Calculated properties

When rhombohedral ZnGaAsS (112̄0) (R3m, #160) (13.7 Å thick layer) is calculated with HSE06 hybrid DFT, the theoretical band gap is 2.3 eV.

When a Pb substitutional on Ta (next to 4 N and 2 O) in gamma-TaNO (1 of 16 replaced) is calculated with r2SCAN meta-GGA, the substitution energy is 8.6 eV.

We ran r²SCAN+D3(BJ) on a Cl substitutional on S (site 6 of 7) in monoclinic TiMo₃S₇Se (Pm, #6) (1 of 28 replaced) and found that its lattice constant a is 5.609 Å, its lattice constant b is 3.212 Å, its lattice constant c is 12.30 Å, its mean distance from the doped site to its 3 nearest neighbours is 2.489 Å and its change in volume per atom is 0.334 %.

We ran vdW-DF3-opt2 on monoclinic iridium silver bismuth oxide IrAgBi₂O₈ (P2/m, #10) and found that its density of states within about 0.4 eV of the Fermi level is 0.459 states/eV per atom.

We ran r²SCAN+rVV10 on triclinic Ta-Nb-W compound TaNbW₄ (P1̄, #2) and found that its density of states within about 0.4 eV of the Fermi level is 0.447 states/eV per atom and its energy of mixing from TaW2 and NbW2 in the Cmcm structure is 0.533 meV/atom.

When rhombohedral Ga₂Al₂BAs₅ (R3m, #160) is calculated with PET-OMat-S (machine-learned potential), the volume is 22 Å³ per atom.

When a Fe substitutional on Ni (next to 11 Ni and 1 Si) in tetragonal nickel silicide Ni₈Si (I4/mmm, #139) (1 of 24 replaced) is calculated with DFT (PBEsol), the density of states within about 0.4 eV of the Fermi level is 1.261 states/eV per atom, the spin polarisation near the Fermi level is -27.44 %, the net spin moment of the cell is 9.098 μB and the largest spin moment on one atom is 2.646 μB.

When rhombohedral LaH₂I (R3̄m, #166) is calculated with optB88-vdW, the hole mass (harmonic mean over directions) is 0.527 m_e.

We ran HSE06 hybrid DFT on the (11-20) surface of Na2Li2SrP2 (R-3m) (4.4 Å film) and found that its surface energy is 0.6 J/m².

When the neutral Ca vacancy in monoclinic Ca-Pd-Au compound CaPdAu (C2/m, #12) (supercell size: 36 atoms) is calculated with HISS, the density of states within about 0.4 eV of the Fermi level is 0.276 states/eV per atom.

When tetragonal AgCdHgAlTe₄ (I4̄, #82) is calculated with MS2 (remark: doubtful: it includes the strain energy of another functional's geometry), the energy of mixing from AgHg2AlTe4 and AgCd2AlTe4 in the I-42m structure is 0.689 meV/atom.

When HfSHBr (R3m) is calculated with rev-vdW-DF2, the volume is 18 Å³ per atom.

We ran TPSS on an In substitutional on Tl in tetragonal lithium thallium selenide LiTlSe₂ (I4̄2d, #122) (1 of 8 replaced) and found that its theoretical widest gap near the Fermi level is 1.057 eV and its theoretical gap between filled and empty levels is 1.057 eV.

When a Cs substitutional on K in orthorhombic KNbO₃ (with 25% cesium) is calculated with r2SCAN meta-GGA, the theoretical widest gap near the Fermi level is 2.721 eV and the theoretical gap between filled and empty levels is 2.721 eV.

When monoclinic Co₆Si₃Ge (Cm, #8) is calculated with MACE-MPA-0 (machine-learned potential), the shear modulus (Hill average) is 79.80 GPa, the Young's modulus (Hill average) is 210.9 GPa, the highest zone-centre vibration of the computed cell is 377.2 cm⁻¹, the energy of mixing from Co3Si2 and Co3Ge2 in the P-3m1 structure is 5.640 meV/atom, the Poisson's ratio (Hill average) is 0.321 and the longitudinal speed of sound in a polycrystal is 6.529 km/s.

When a Sb substitutional on Bi in triclinic manganese bismuth niobium oxide MnBiNbO₅ (P1, #1) (1 of 4 replaced) is calculated with HSE06 hybrid DFT, the theoretical widest gap near the Fermi level is 3.915 eV, the theoretical gap between filled and empty levels is 3.915 eV, the net spin moment of the cell is 0.000 μB and the largest spin moment on one atom is 4.385 μB.

We ran MVS on hexagonal Ba-Mg-Sn compound Ba₂Mg₆Sn₃ (101̄0) (P6̄2m, #189) (22.7 Å thick layer) and found that its density of states within about 0.2 eV of the Fermi level is 0.275 states/eV per atom.

We ran DFT (PBEsol) on a Nb substitutional on Sc (12-fold site) in trigonal scandium tin silicide Sc₆Sn₂Si (P31m, #157) (1 of 18 replaced) and found that its lattice constant a is 7.635 Å, its lattice constant c is 3.829 Å, its mean distance from the doped site to its 12 nearest neighbours is 3.064 Å and its change in volume per atom is -1.194 %.

We ran HSE06 hybrid DFT on the (110) surface of RuCoNi (I4mm) (10.8 Å film) (remark: doubtful: it includes the strain energy of another functional's geometry) and found that its surface energy is 1.9 J/m².

We ran PBEsol+SOC on CeNi2Si2 (I4/mmm) and found that its density of states within about 0.2 eV of the Fermi level is 1.198 states/eV per atom.

We ran HSE06 hybrid DFT on tetragonal Nb-W-Mo compound NbW₃Mo₂ (110) (P4/mmm, #123) (8.9 Å thick layer) (remark: doubtful: it includes the strain energy of another functional's geometry) and found that its surface energy is 3.4 J/m².

We ran HISS on the (100) surface of Cd4HgS4Se (Imm2) (8.3 Å film) and found that its theoretical smallest direct gap is 2.497 eV.

When Ta3Nb4CN6 (P3m1) is calculated with DFT-LDA, the density of states within about 0.4 eV of the Fermi level is 0.271 states/eV per atom.

When SrCu2SiS4 (I-42m) is calculated with DFT (PBEsol), the formation energy is -0.9 eV per atom.